Q: What does r2SCAN meta-GGA give for the Pt$_\text{Co}$ defect in CoNi [I4$_1$/amd] (1 in 16)?
A: The substitution energy E$_{sub}$ is -0.17 eV.

Q: What does r2SCAN meta-GGA give for a neutral In-on-La antisite in La2IrIn8 [P4/mmm] (33-atom cell)?
A: The mean outward relaxation of the nearest neighbours around the defect is -0.032 Å and the largest atomic shift in the host crystal is 0.112 Å.

Task: estimate the r2SCAN meta-GGA result for the (10$\bar{1}$0) face of Sc$_6$PtTe$_2$ [P$\bar{6}$2m] (13.4 Å film).
Answer: electronic DOS in a window of about ±0.2 eV centered on the Fermi energy 1.040 states/eV per atom

Q: What does HSE06 hybrid DFT give for Sc$_6$GeTe$_3$S$_2$ [C2]?
A: The volume per atom is 21.9 Å^3/atom.

Q: What does HSE06 hybrid DFT give for the (010) face of CaZrO$_3$ [Cmcm] (20.7 Å film)?
A: The ionization energy is 3.81 eV.

Q: What does HISS give for the (0001) surface of Nb3N2 [R-3c] (10.3 Å film)?
A: The calculated band gap is 0.00 eV.

Q: What does r2SCAN+SOC give for the Te$_\text{Se}$ defect in Y$_4$CuSeS$_2$ [P2/m] (1 in 4)?
A: The electronic DOS in a window of about ±0.4 eV centered on the Fermi energy is 0.506 states/eV per atom.

Task: estimate the HSE06 hybrid DFT result for the (11-20) surface of HgZn3Se4 [P3m1] (8.1 Å film).
Answer: ionization energy 6.25 eV